Relaxed structures from a DFT study of an ordered monolayer of the carboxylic acid C19H38O2 (R-COOH → RCOO* + ½ H2, R = octadecyl) on bare RuAl(110)

They can include metastable forms, forms that only their symmetry keeps from distorting, and reference structures, such as a clean host or a free molecule. Many lattices were held, and may come from another functional. Learned potentials proposed many of the starting structures, and made any amorphous part.

A slab (20 Al, 38 C, 74 H, 4 O and 20 Ru atoms), relaxed in rev-vdW-DF2 with the first 20 atoms held:
156
Lattice="2.9768 8.4196 0 -5.9535 4.2098 0 0 0 54" pbc="T T F"
Ru -2.977 2.105 1
Ru 0 2.105 1
Al -4.465 4.21 1
Al -1.488 4.21 1
Al 1.488 4.21 1
Ru -2.977 6.315 1
Ru 0 6.315 1
Al -1.488 8.42 1
Al 1.488 8.42 1
Ru -2.977 10.524 1
Ru 0 0 3.105
Al -1.488 2.105 3.105
Ru -2.977 4.21 3.105
Ru 0 4.21 3.105
Al -4.465 6.315 3.105
Al -1.488 6.315 3.105
Al 1.488 6.315 3.105
Ru -2.977 8.42 3.105
Ru 0 8.42 3.105
Al -1.488 10.524 3.105
Ru 0.004 2.1 5.189
Al -4.467 4.206 5.18
Al -1.471 4.21 5.212
Al 1.455 4.207 5.224
Ru -2.976 6.322 5.205
Ru 0.013 6.314 5.22
Al -1.458 8.412 5.205
Al 1.465 8.413 5.198
Ru -0.016 10.531 5.214
Ru -2.983 10.512 5.274
Ru -0.011 0.086 7.24
Al -1.5 2.163 7.246
Ru -2.953 8.335 7.242
Ru -3.007 4.279 7.272
Al -4.487 6.339 7.333
Al -1.442 6.3 7.306
Ru -0.01 4.172 7.437
Al 1.499 6.301 7.397
Ru 0.019 8.414 7.383
Al -1.495 10.529 7.37
O -1.28 10.73 9.224
O 1.738 6.099 9.252
O 0.118 8.979 9.488
O 0.117 4.566 9.556
C -0.436 10.038 9.919
C 0.923 5.44 10.004
H -2.525 4.126 10.452
H -4.166 4.021 11.111
H 2.041 7.564 11.056
C -3.03 2.185 11.264
C -3.12 3.716 11.292
H -2.011 1.836 11.499
C 0.879 5.806 11.471
H -0.143 6.199 11.636
H -2.304 6.292 11.779
C 1.912 6.854 11.89
H -0.723 10.168 12.031
H -3.058 10.583 12.042
H 0.941 4.879 12.07
H -0.28 0.919 12.552
C -2.616 4.313 12.602
H -3.857 6.089 12.592
H -1.548 4.055 12.737
C -2.782 5.832 12.667
H 0.503 8.077 12.963
C 1.504 7.636 13.137
H -1.822 8.41 13.149
H -3.152 3.853 13.457
C 2.49 8.756 13.473
H -5.47 4.109 13.774
H 0.183 2.987 13.913
C -2.195 6.434 13.942
H -1.127 6.151 14.021
H 1.393 6.962 14.009
C -2.318 7.953 14.029
H -3.384 8.245 13.963
H -1.962 1.705 14.264
H -1.309 10.504 14.546
C -0.982 1.286 14.562
H -2.691 5.979 14.822
C -0.014 2.432 14.853
H -4.992 6.228 15.172
H 0.644 5.106 15.267
C -1.711 8.523 15.311
H -2.877 10.344 15.347
H -0.648 8.221 15.378
C -1.815 10.042 15.418
H 1.81 9.137 15.495
H -1.496 3.823 15.595
C -0.522 3.405 15.915
H -3.801 4.168 15.936
C 0.45 4.548 16.204
H -2.212 8.062 16.186
H 1.425 4.129 16.518
H 1.128 7.216 16.644
H -5.371 3.999 16.733
C -1.215 10.606 16.706
C -4.306 3.706 16.808
H -0.151 10.31 16.777
H -0.721 2.851 16.853
H -1.022 5.944 16.959
C -0.05 5.516 17.274
H -3.336 6.262 17.314
C 0.929 6.649 17.575
H -1.72 10.143 17.577
H 1.902 6.22 17.884
H 1.608 9.317 18.038
C -3.714 4.281 18.094
H -4.906 6.086 18.11
H -2.648 3.993 18.169
H -0.253 4.954 18.207
C -3.839 5.801 18.188
H -0.54 8.038 18.344
C 0.432 7.608 18.654
H -2.87 8.365 18.701
H -4.217 3.819 18.966
C 1.41 8.74 18.964
H 2.384 8.311 19.269
H -0.905 2.992 19.454
H -2.183 6.095 19.548
C -3.25 6.38 19.472
H -4.442 8.188 19.493
H 0.231 7.038 19.582
C -3.376 7.9 19.571
H -0.065 10.114 19.745
C 0.91 9.688 20.052
H -2.404 10.459 20.109
H -3.751 5.918 20.345
C -1.098 2.405 20.374
H -0.121 1.982 20.676
H -0.439 5.059 20.879
H 1.983 6.071 20.911
H -1.721 8.179 20.933
C -2.786 8.468 20.861
H 0.711 9.109 20.975
C -2.905 9.986 20.977
H -2.586 3.758 21.161
C -1.61 3.339 21.47
H -4.924 4.139 21.519
H -3.288 7.996 21.73
C -0.655 4.484 21.801
H 0.316 4.07 22.136
H -0.014 7.17 22.285
H -1.239 10.25 22.325
C -2.303 10.543 22.268
H -1.807 2.75 22.388
H 2.469 8.164 22.393
C -2.427 12.062 22.379
H -2.166 5.845 22.525
C -1.198 5.436 22.868
H -2.797 10.064 23.134
C -0.24 6.581 23.19
H -4.926 4.027 23.294
H 0.717 6.2 23.584
H -1.417 4.863 23.788
H -0.662 7.271 23.938
